Calculated properties

We ran r²SCAN+SOC on BaSrPd2As2 (P-3m1) and found that its DOS near EF (about ±0.2 eV) is 0.676 states/eV per atom.
We ran r2SCAN on MgCdS₂ (P4̄m2) and found that its calculated bandgap is 2.63 eV.
We ran HSE06+D3 on BiTeF (P3m1) (+0.8% [112̄0] uniaxial strain) and found that its lowest ω_opt(Γ) (< 0 if imaginary) is 73.45 cm^-1.
When CuAg (Fd3̄m) is calculated with EAM (force field), the isotropic aggregate VP is 4.105 km/s, the speed of sound (shear waves, polycrystal) is 1.901 km/s and the Debye temperature ΘD from the average sound velocity is 258.9 K.
When CsTiO6I (P312) (-3% biaxial strain in the (0001) plane) is calculated with r²SCAN+D3(BJ), the static εr is 9.1.
We ran HSE06 on RbCu3OSe (P3m1) (remark: without LO-TO splitting) and found that its highest-frequency Γ mode without LO–TO splitting is 549 cm^-1.
When Sn₄PbGeSi₂ (Cm) is calculated with MACE-MPA-0 (machine-learned potential), the speed of sound (shear waves, polycrystal) is 1.647 km/s and the Debye temperature ΘD from the average sound velocity is 177.5 K.
When VFeCoAl (F4̄3m) is calculated with r2SCAN, the V/N is 11.5 Å³/atom.